compound, symmetry, case, functional, remark, result
"AlMe2Cl adsorbed on 4H-SiC(0001), with one OH on each top Si atom", -, "coverage 1.02 per nm², intact", rev-vdW-DF2//r2SCAN+rVV10, "not checked against measurements; an idealized termination; counts from the monomer, though the vapour can be largely dimers", adsorption energy (negative if bound) -0.86 eV
copper (Cu), "Fm-3m, no. 225", "(110)[001] shear loading, all other σ_ij = 0", DFT (r2SCAN), past the first instability in r2SCAN, true shear stress (at 21% shear strain) 15.3 GPa; true shear stress (at 24.5% shear strain) 16.3 GPa; true shear stress (at 26.4% shear strain) 16.4 GPa; true shear stress (at 28% shear strain) 16.2 GPa; true shear stress (at 29.8% shear strain) 15.8 GPa; true shear stress (at 31.5% shear strain) 15.1 GPa
amorphous phase of InGaZnO4 (3 K/ps quench), -, "Ga atom (bonded to 4 O; 3.73 Å from the defect) at interstitial H (charge -1; as a hydroxyl; nearest metals Ga at 2.4 Å, Ga at 2.4 Å, In at 2.6 Å, In at 2.7 Å and In at 2.9 Å)", HSE06 on r2SCAN geometries, "such values missed their lab check; a learned potential made the glass; metals trap two of the electrons, and in HSE06 such forms are almost never as stable as charge +1; the sign means little, as η is near 1", quadrupole coupling C_Q of ⁷¹Ga -19.1 MHz
CsCl-type NiAl Σ3 (112)[1-10] symmetric tilt boundary with Zn replacing Al, -, 2.49 solute atoms/nm², r2SCAN + Landauer transport, this method missed its lab check on pure metals' clean boundaries; may not be converged, specific resistance added to the clean boundary's 0.014 fΩ m²; specific resistance 0.305 fΩ m²; mean electron reflection probability 24.2 %; Landauer conductance per area 0.7936 ×10¹⁵ S/m²
amorphous indium gallium oxide with an atomic In:Ga ratio of 1:2, -, "Ga atom (bonded to 6 O at 1.86 to 2.20 Å), non-defective cell, melt-quench realization 1", DFT (r2SCAN), such values missed their lab check; a learned potential made the glass, quadrupole coupling C_Q of ⁷¹Ga 29.0 MHz; field-gradient asymmetry η 0.13
the reaction cyclo[CCH(O)CH2CH2CCHCH2CH2]* → cyclo[CCH(O)CH2CH2CCHCH2CH]* + H* on Rh(111), -, -, harmonic transition-state theory on optB88-vdW//rev-vdW-DF2, the same calculation in rev-vdW-DF2 missed its lab check on barriers, "log10 of the forward rate constant in s⁻¹ (200 °C) 10.4; log10 of the forward rate constant in s⁻¹ (300 °C) 10.9; log10 of the forward rate constant in s⁻¹ (400 °C) 11.3; log10 of the backward rate constant in s⁻¹ (300 °C, per site at unit coverages) 6.9"
amorphous oxide with a metal composition of In:Ga:Zn = 10:1:1, -, "In atom (neighbours O at 2.09, 2.11 and 2.27 Å; nearest metal In at 3.20 Å; 2.19 Å from the defect) with the most spin in its sphere at an O vacancy (charge +1; the missing O was bonded to 3 In and 1 Zn; nearest metals In at 2.2 Å, In at 2.2 Å, Zn at 2.7 Å, In at 2.8 Å and Zn at 3.7 Å)", LAK on r2SCAN geometries, a learned potential made the glass; this form is never the stable one in HSE06, net s spin on the atom (in its PAW sphere) 0.158 electrons; net p spin on the atom (in its PAW sphere) 0.096 electrons; net d spin on the atom (in its PAW sphere) -0.004 electrons
a random wurtzite Ga0.5In0.5N alloy, -, -, DFT (r2SCAN), -, mean Bader charge of In 1.56 e; mean Bader charge of Ga 1.65 e; mean Bader charge of N -1.61 e
carbon (C), "Fd-3m, no. 227", [211] tensile deformation with full transverse and shear relaxation, DFT-PBEsol, the same calculation in r2SCAN missed its lab check, ideal tensile strength (first peak of the true stress) 95.7 GPa
tantalum metal (Ta), "Im-3m, no. 229", "Ti diffusion via vacancies, Ta-site substitutional–vacancy pair, vacancy also on the Ta site", RPBE on r2SCAN geometries, the same calculation in r2SCAN missed its lab check on differences between solutes, activation energy of diffusion with equilibrium vacancies 3.51 eV; activation energy of diffusion at a fixed vacancy concentration 0.56 eV
"hydroxylated monoclinic HfO2(-111), with 2.3 terminal OH and 2.3 bridging OH per nm²", -, "reaction O-H* + SiMe3(OEt) → O-SiMe3* + EtOH (first ligand exchange), 1.31 nm² cell", RPBE//r2SCAN+rVV10, not checked against measurements, "adsorption energy before reaction (negative if bound) 0.49 eV; reaction energy (from the separated reactants to the separated products, at the best site found) 0.23 eV"
clean Mo(110) surface, -, "reaction MoO2(acac)2 → MoO(acac)2* + O* (MoO2(acac)2 = bis(acetylacetonato)dioxomolybdenum) at a full inhibitor layer of acetylacetone (enol) (bound by Hacac → C5H7O2* + ½ H2; 3.3 per nm²), surface cell area 1.54 nm²", rev-vdW-DF2//r2SCAN+rVV10, "not checked against measurements; from a constrained structure, not a true saddle; the inhibitors move aside, over an unknown barrier; the top may be a constrained point on the way into the layer", "transition-state energy (relative to the separated reactants) 0.49 eV; shift of the transition-state energy by the inhibitor (inhibited less uninhibited surface, each at its best site) 6.19 eV"
surface step TaI5* + SiCl3* → TaI4* + SiCl3I* on the silicon-terminated (10-12) face of TaSi2, -, -, RPBE//rev-vdW-DF2, this method puts whole depositions too far uphill, reaction energy (each species adsorbed separately) -0.33 eV
antiparallel bilayer of BN midway between Ab Ba and Ab Cb stacking, -, "stacking listed bottom to top, anions in uppercase", rev-vdW-DF2, not checked against measurements; sensitive to the choice of valence shells, energy relative to Ab Ba stacking 5.17 meV per unit cell; interlayer spacing between the facing atomic planes 3.340 Å
chlorine-on-oxygen substitutional defect in amorphous indium-gallium-zinc oxide (In:Ga:Zn molar ratio of 1:3:2), -, "O site with Ga–O = 1.89 Å and Zn–O = 1.99, 1.99, 2.00 Å before defect formation", DFT (r2SCAN), a learned potential made the glass; not checked against measurements; one site in one model; includes a lasting rearrangement of the glass, "reaction energy of filling the O vacancy (negative if favourable) (from ½Cl2, charge 0 when empty and +1 when filled, Fermi level at the conduction band minimum) -2.40 eV; reaction energy of filling the O vacancy (negative if favourable) (from ½Cl2, charge +2 when empty and +1 when filled, Fermi level at the conduction band minimum) -1.44 eV"
CF4 on 1 ML CH3-capped Si(111) (one CH3 atop each top Si), -, "undissociated, 0.87 molecules/nm²", r2SCAN+rVV10, not checked against measurements, adsorption energy (negative if bound) -0.16 eV
polar orthorhombic (Pca21) Hf0.5Zr0.5O2 with Si on 6.25% of the cation sites, -, "one Hf15Zr15Si2O64 quasi-random supercell as a single-domain (001) film, equibiaxial strain of -3%, Voigt axes set with 1 on the long axis and 3 on the polarization vector counted from the fluorite structure", DFT-PBEsol, not checked against measurements, elastic constant C44 86 GPa; elastic constant C55 95 GPa; elastic constant C66 135 GPa
deprotonation of [Mn(OH)3(H2O)3] to [Mn(OH)4(H2O)2]⁻ and H⁺ in aqueous solution, -, -, PBE0-D3(BJ)/SMD//B3LYP-D4 with 12 explicit outer waters, the same calculation in ωB97M-V/SMD missed its lab check; the method's mean absolute error on like measurements is 2.2 log units, pKa at 25 °C 5.6
(110)-oriented TiO2/GeO2 superlattice in the rutile structure, -, "3/1 cation-layer stacking, stress-free", HSE06 on r2SCAN+rVV10 geometries, not checked against measurements, energy relative to 0.75 rutile TiO2 + 0.25 rutile GeO2 27.4 meV per formula unit
Σ35 (513)[11-2] symmetric tilt grain boundary in rock-salt TaC, -, -, DFT-PBEsol, not checked against measurements, grain boundary energy 2.353 J/m²
B-tantala, "C2/c, no. 15", "Ru at an interstitial site (Ru_i), using elemental reference phases for the atomic chemical potentials", r2SCAN with HSE06 band edges, a lower state may be missing; not checked against measurements, formation energy with Fermi level in mid gap 0.34 eV; most stable charge with Fermi level in mid gap 2 e
"Ga0.75Sc0.25N (wurtzite), La content 8.33% of cation sites", -, "fully relaxed, single Ga32Sc12La4N48 SQS", r2SCAN+rVV10, -, effective coordination number of N 3.7; mean bond length of N 1.999 Å
a-SiO2 with OH coverage of 4.1 nm⁻², -, "C atom (in a molecule with no bond to the surface; bonded to 3 H and N; one of 8 alike) of intact adsorbed Mo(NMe2)4, θ = 0.69 nm⁻²", r2SCAN ΔSCF on r2SCAN+rVV10 geometries, "not checked against measurements; one small patch, and a learned potential made the glass; the surface is metastable, as it has a lower form; at best metastable, as a reacted form is lower", core-level C 1s binding-energy shift (relative to C bonded to 3 H and N in gaseous Mo(NMe2)4) 0.30 eV; initial-state part of the C 1s shift (relative to C bonded to 3 H and N in gaseous Mo(NMe2)4) 0.92 eV; final-state (screening) part of the C 1s shift (relative to C bonded to 3 H and N in gaseous Mo(NMe2)4) -0.62 eV
gas-phase ion-pair formation e⁻ + GeH(OMe) → GeH⁻ + OCH3⁺ (rearranged) + e⁻, -, -, ωB97M-V//ωB97X-D3(BJ), not checked against measurements, thermochemical threshold energy at 0 K 9.83 eV